Calculations on Fe$_{5}$Co$_{2}$Ni intermetallic (P4/mmm) with PBEsol yield a mean atomic volume of 11.0 Å^3/atom.